Computed values

1. amorphous SiO2 with 4.1 Si-CH3 per nm², etch step (*O)2Si(CH3)2 + HF(g) + HF(g) → (*O)SiF(CH3)2 + *OH + HF(g) (HF breaking the Si-O back bond, with a second HF as the proton's relay), at the Si that starts bonded to O at 1.64, O at 1.65, C at 1.84 and C at 1.85 Å, whose 1.65 Å bond breaks, 1.45 nm² cell: transition-state theory on HSE06-D3(BJ)//r2SCAN+rVV10 with a CCSD(T) cluster correction (remark: r2SCAN+rVV10 missed its lab check on barriers; may include the release of crowding strain; one patch of a glass that a learned potential made; one site of one small amorphous model) log10 of the forward rate constant (s⁻¹) at 25 °C, starting from the adsorbed reactant -8.3, log10 of the forward rate constant (s⁻¹) at 250 °C, starting from the adsorbed reactant 0.1, log10 of the forward rate constant (s⁻¹) at 600 °C, starting from the adsorbed reactant 4.5
2. clean Si(001)-2×1 with −3.0% in-plane biaxial strain, reaction Ge2H6(g) → GeH3* + GeH3* (dissociative adsorption; the two halves go to facing atoms of two dimer rows) at whichever two nearby dimer atoms give the lowest path (bare Si and bare Si), A = 2.22 nm² per surface cell: transition-state theory on HSE06-D3(BJ)//r2SCAN+rVV10 (remark: r2SCAN+rVV10 missed its lab check on barriers; a state with two lone dangling bonds may have a lower, spin-polarized form) base-10 logarithm of the rate constant (s⁻¹) at 800 °C, with the adsorbed state as the initial state 9.6, base-10 logarithm of the rate constant (s⁻¹) at 1000 °C, with the adsorbed state as the initial state 10.1
3. 4H-SiC(11-20), otherwise H-terminated, reaction PH2* → PH* + H* (decomposition of an adsorbed fragment; the group's H moves to a surface C atom that is bonded to its site) at two bonded surface atoms (Si-PH2 and bare C), A = 1.07 nm² per surface cell: transition-state theory on ωB97M-V//r2SCAN+rVV10 (remark: r2SCAN+rVV10 missed its lab check on barriers) log10[k(1100 °C)/s⁻¹] 9.1, log10[k(1350 °C)/s⁻¹] 9.7, log10[k(1600 °C)/s⁻¹] 10.2
4. (0001)-oriented β-Si3N4 covered by NH2 and NH species at respective areal densities of 6.0 and 6.0 per nm², etch step (*N)2(*NH)Zr(NH2) + HF(g) → (*N)2(*NH)ZrF + NH3(g) (HF replacing NH2; Zr in place of the reacting Si atom; the site also has a dative bond to *NH), simulation cell of 1.50 nm²: transition-state theory on HSE06-D3(BJ)//r2SCAN+rVV10 with a ωB97M-V cluster correction (remark: r2SCAN+rVV10 missed its lab check on barriers; a barrierless path may exist; a higher saddle may lie on the way; the products lie above the transition state; the saddle covers only a later part of the step; the saddle may be that of another motion) log10(k/s⁻¹) for barrier crossing from the start of the reaction path at 25 °C 7.9, log10(k/s⁻¹) for barrier crossing from the start of the reaction path at 250 °C 10.0, log10(k/s⁻¹) for barrier crossing from the start of the reaction path at 600 °C 11.1
5. clean Si(001)-2×1, with one Ge atom just under the site, reaction PH3(g) → PH2* + H* (dissociative adsorption) at the two atoms of one dimer (bare Si and bare Si), 2.36 nm² cell: transition-state theory on rev-vdW-DF2//r2SCAN+rVV10 (remark: r2SCAN+rVV10 missed its lab check on barriers) base-10 logarithm of the rate constant (s⁻¹) at 1000 °C, with the adsorbed state as the initial state 10.1